Computed values

crystal; space group; method; result
Ni9GaSi2; P4/mmm; r2SCAN; "⟨V_Bader⟩(Ni) 10.6 Å^3; ⟨V_Bader⟩(Ga) 10.8 Å^3; ⟨V_Bader⟩(Si) 10.7 Å^3"
Tb3Ru4Si12; Cmce; r2SCAN; "⟨V_Bader⟩(Tb) 15.7 Å^3; ⟨V_Bader⟩(Ru) 18.8 Å^3; ⟨V_Bader⟩(Si) 15.2 Å^3"
K2PuI4Br2; C2/m; r2SCAN+U; "⟨V_Bader⟩(K) 25.8 Å^3; ⟨V_Bader⟩(Pu) 20.3 Å^3; ⟨V_Bader⟩(I) 54.3 Å^3; ⟨V_Bader⟩(Br) 43.9 Å^3"
Sr8ZnBi5; I-4; r2SCAN+rVV10; "⟨V_Bader⟩(Sr) 22.6 Å^3; ⟨V_Bader⟩(Zn) 46.1 Å^3; ⟨V_Bader⟩(Bi) 57.7 Å^3"
V6Mn5Fe; Immm; r2SCAN; "⟨V_Bader⟩(V) 11.6 Å^3; ⟨V_Bader⟩(Mn) 14.9 Å^3; ⟨V_Bader⟩(Fe) 15.2 Å^3"
HfIrAu; I4mm; r2SCAN; "⟨V_Bader⟩(Hf) 12.1 Å^3; ⟨V_Bader⟩(Ir) 20.4 Å^3; ⟨V_Bader⟩(Au) 19.9 Å^3"
Li2ZrAs2; P-3m1; r2SCAN; "⟨V_Bader⟩(Li) 3.6 Å^3; ⟨V_Bader⟩(Zr) 14.5 Å^3; ⟨V_Bader⟩(As) 35.8 Å^3"
Fe4Co5; I4/mmm; r2SCAN; "⟨V_Bader⟩(Fe) 11.0 Å^3; ⟨V_Bader⟩(Co) 11.6 Å^3"
Cr2RhIr; Cmmm; r2SCAN; "⟨V_Bader⟩(Cr) 9.9 Å^3; ⟨V_Bader⟩(Rh) 16.3 Å^3; ⟨V_Bader⟩(Ir) 18.3 Å^3"
Sr2BeHfS5; Cmc21; r2SCAN; "⟨V_Bader⟩(Sr) 18.3 Å^3; ⟨V_Bader⟩(Be) 2.2 Å^3; ⟨V_Bader⟩(Hf) 12.3 Å^3; ⟨V_Bader⟩(S) 29.5 Å^3"
Sr3Cu2Si2; C2/m; r2SCAN; "⟨V_Bader⟩(Sr) 20.9 Å^3; ⟨V_Bader⟩(Cu) 24.3 Å^3; ⟨V_Bader⟩(Si) 34.4 Å^3"
Cu2ZnGeSe2S2; Pmn21; r2SCAN; "⟨V_Bader⟩(Cu) 14.4 Å^3; ⟨V_Bader⟩(Zn) 13.8 Å^3; ⟨V_Bader⟩(Ge) 14.7 Å^3; ⟨V_Bader⟩(Se) 27.7 Å^3; ⟨V_Bader⟩(S) 24.0 Å^3"
La3Mg4; I4/mmm; r2SCAN; "⟨V_Bader⟩(La) 33.9 Å^3; ⟨V_Bader⟩(Mg) 26.0 Å^3"
Sc4COS2; P2/m; r2SCAN; "⟨V_Bader⟩(Sc) 10.0 Å^3; ⟨V_Bader⟩(C) 17.6 Å^3; ⟨V_Bader⟩(O) 14.2 Å^3; ⟨V_Bader⟩(S) 22.8 Å^3"
Mg6AuZn2; P-3m1; r2SCAN; "⟨V_Bader⟩(Mg) 8.8 Å^3; ⟨V_Bader⟩(Au) 37.9 Å^3; ⟨V_Bader⟩(Zn) 39.8 Å^3"
LiSmGe2; Pnma; r2SCAN; "⟨V_Bader⟩(Li) 3.5 Å^3; ⟨V_Bader⟩(Sm) 20.4 Å^3; ⟨V_Bader⟩(Ge) 28.3 Å^3"
RhCuZn2; Fm-3m; r2SCAN; "⟨V_Bader⟩(Rh) 17.1 Å^3; ⟨V_Bader⟩(Cu) 12.0 Å^3; ⟨V_Bader⟩(Zn) 11.3 Å^3"
Cs2FeTiS4; Fddd; r2SCAN+rVV10; "⟨V_Bader⟩(Cs) 38.4 Å^3; ⟨V_Bader⟩(Fe) 12.6 Å^3; ⟨V_Bader⟩(Ti) 10.1 Å^3; ⟨V_Bader⟩(S) 35.0 Å^3"
LiEu2Si3; C2/m; r2SCAN; "⟨V_Bader⟩(Li) 3.7 Å^3; ⟨V_Bader⟩(Eu) 21.0 Å^3; ⟨V_Bader⟩(Si) 28.1 Å^3"
C9H12Cu2N8O3; P-1; r2SCAN+rVV10; "⟨V_Bader⟩(Cu) 9.9 Å^3; ⟨V_Bader⟩(C) 7.2 Å^3; ⟨V_Bader⟩(O) 14.4 Å^3; ⟨V_Bader⟩(N) 16.5 Å^3; ⟨V_Bader⟩(H) 5.5 Å^3"
Hf3Rh2Ga3; P-62m; r2SCAN; "⟨V_Bader⟩(Hf) 13.8 Å^3; ⟨V_Bader⟩(Rh) 20.5 Å^3; ⟨V_Bader⟩(Ga) 19.5 Å^3"
Cu6AuAl2; P-1; r2SCAN; "⟨V_Bader⟩(Cu) 13.1 Å^3; ⟨V_Bader⟩(Au) 21.9 Å^3; ⟨V_Bader⟩(Al) 7.2 Å^3"
La2PtCuSi4; Amm2; r2SCAN; "⟨V_Bader⟩(La) 21.2 Å^3; ⟨V_Bader⟩(Pt) 24.1 Å^3; ⟨V_Bader⟩(Cu) 15.0 Å^3; ⟨V_Bader⟩(Si) 18.1 Å^3"
KCoRhF6; P312; r2SCAN+U; "⟨V_Bader⟩(K) 20.2 Å^3; ⟨V_Bader⟩(Co) 9.4 Å^3; ⟨V_Bader⟩(Rh) 12.1 Å^3; ⟨V_Bader⟩(F) 15.1 Å^3"
Gd3WO6Cl3; P63/m; r2SCAN; "⟨V_Bader⟩(Gd) 14.3 Å^3; ⟨V_Bader⟩(W) 8.8 Å^3; ⟨V_Bader⟩(O) 11.5 Å^3; ⟨V_Bader⟩(Cl) 23.4 Å^3"
Tl2HgSnSe4; I-42m; r2SCAN+rVV10; "⟨V_Bader⟩(Tl) 27.9 Å^3; ⟨V_Bader⟩(Hg) 24.3 Å^3; ⟨V_Bader⟩(Sn) 19.6 Å^3; ⟨V_Bader⟩(Se) 30.9 Å^3"
KLiCeBr6; P-31c; r2SCAN+rVV10; "⟨V_Bader⟩(K) 21.9 Å^3; ⟨V_Bader⟩(Li) 3.9 Å^3; ⟨V_Bader⟩(Ce) 18.8 Å^3; ⟨V_Bader⟩(Br) 42.1 Å^3"
VFe2Zn; P4/mmm; r2SCAN; "⟨V_Bader⟩(V) 10.1 Å^3; ⟨V_Bader⟩(Fe) 13.3 Å^3; ⟨V_Bader⟩(Zn) 13.1 Å^3"
CaAgF4; I41/a; r2SCAN; "⟨V_Bader⟩(Ag) 16.9 Å^3; ⟨V_Bader⟩(Ca) 11.2 Å^3; ⟨V_Bader⟩(F) 13.3 Å^3"
C9H9Br3N2O3; P-1; r2SCAN+rVV10; "⟨V_Bader⟩(C) 8.1 Å^3; ⟨V_Bader⟩(H) 5.6 Å^3; ⟨V_Bader⟩(O) 16.5 Å^3; ⟨V_Bader⟩(N) 12.8 Å^3; ⟨V_Bader⟩(Br) 35.0 Å^3"
Ba2NiTe4O10Cl2; P-1; r2SCAN+U; "⟨V_Bader⟩(Ba) 24.5 Å^3; ⟨V_Bader⟩(Ni) 9.2 Å^3; ⟨V_Bader⟩(Te) 20.2 Å^3; ⟨V_Bader⟩(Cl) 30.9 Å^3; ⟨V_Bader⟩(O) 15.2 Å^3"
Rb3AgI2; I4/mmm; r2SCAN+rVV10; "⟨V_Bader⟩(Rb) 31.7 Å^3; ⟨V_Bader⟩(Ag) 60.4 Å^3; ⟨V_Bader⟩(I) 64.6 Å^3"